1. Li₂CaTe₂ [No. 164]: r2SCAN net magnetization 0.00 μB per atom